Simulation summary

AlGa2YN4 [Pmm2, No. 25] by HSE06 → 50th-percentile optical transition energy 8.141 eV
(11-20)-oriented CdTlSbCl6 surface [P312, No. 149], 10.2 Å thick by SCAN → EA 3.66 eV
Ir4ScSr2Ge3 [P-4m2, No. 115], Sb_Ge center (4-fold site), 1 of 12 replaced by r2SCAN → energy of substitution -0.40 eV
Ge3P4 [P-43m, No. 215], V_P (q = 0) center, 28-site supercell, μ_Ge at the Ge-rich limit by rSCAN (remark: doubtful: it includes the strain energy of another functional's geometry) → E_form 1.85 eV
(110)-oriented Mn3V2Ta surface [P4/mmm, No. 123], 8.2 Å thick by r2SCAN+rVV10 (remark: doubtful: it includes the strain energy of another functional's geometry) → γ_surf 2.66 J m-2
(100)-oriented LiNaTe surface [P4/nmm, No. 129], 13.4 Å thick by r2SCAN+rVV10 → ionization energy 4.74 eV
AgLaBaS3 [P21/m, No. 11] by r2SCAN+D4+SOC → computed minimum direct energy gap 1.824 eV
CoIr3Si2 [Pmc21, No. 26] by HSE06 → mean density of states in a window of roughly ±0.4 eV centred on E_F 0.355 states/eV per atom, electron spin polarization in an energy window around E_F 15.83 %, max. atomic spin moment m_s 1.644 Bohr magnetons
(110)-oriented Zn2Ba surface [Imma, No. 74], 10.5 Å thick by AM05 → electron work function 1.37 eV
molybdenite (molybdenum disulphide) [P63/mmc, No. 194], Pd_Mo center, 1 of 18 replaced by r2SCAN+D3(BJ) → energy of substitution 5.14 eV
(10-10)-oriented MoY6Sb2 surface [P-62m, No. 189], 14.0 Å thick by r2SCAN → γ_surf 0.89 J m-2
La3Ag3In [P-1], neutral B interstitial, 28-atom cell by HSE06 → mean density of states in a window of roughly ±0.4 eV centred on E_F 0.752 states/eV per atom
(100)-oriented Zn3Cu2 surface [Fdd2, No. 43], 8.7 Å thick by vdW-DF-cx → mean density of states in a window of roughly ±0.2 eV centred on E_F 0.315 states/eV per atom
ScSbSe3 [P21/m, No. 11], nanosheet, 2-layer by HSE06+D3 → computed minimum direct energy gap 1.616 eV
ZrSnS2Se2 [P-1], Bi substituting for Sn, 1 in 4 by r2SCAN+rVV10 → energy of substitution 0.85 eV
Ni4Ru [I4/m, No. 87], V_Ni (q = 0) center, supercell size: 30 atoms by r2SCAN+rVV10 → mean density of states in a window of roughly ±0.4 eV centred on E_F 1.488 states/eV per atom
Zn2HgMgCd4Te8 [Imm2, No. 44] by PBEsol → direction-averaged hole mass m_h (harmonic mean) 0.178 mₑ, ΔE_mix vs. Amm2 Cd2HgZnTe4 and Amm2 Cd2MgZnTe4 0.648 meV atom⁻¹
(10-11)-oriented Pd2PtGe4 surface [R-3m, No. 166], 13.5 Å thick by HSE06 → computed VBM–CBM gap 0.00 eV
alpha-tin monoxide, Ge_Sn center, 1 of 16 replaced by HSE06 (remark: doubtful: it includes the strain energy of another functional's geometry) → energy of substitution 0.50 eV
(100)-oriented Ni4YSb2 surface [P42/mnm, No. 136], 3.7 Å thick by r2SCAN → computed VBM–CBM gap 0.00 eV
Sn5S6 [C2/m], (010) surface, 11.2 Å film by HISS → ionization energy 5.47 eV
(100)-oriented HgNaCsTe2 surface [I-4m2, No. 119], 7.1 Å thick by HISS+SOC → EA 3.21 eV
Pt5Co [P-62m, No. 189] by r2SCAN → V/N 14.9 Å3/atom
(001)-oriented WZn2O4 surface [C2/c, No. 15], 10.8 Å thick by r2SCAN (remark: doubtful: the cells may differ in a second way, such as a distortion that only some of them made, so their differences needn't come from the stated change) → ionization energy 5.24 eV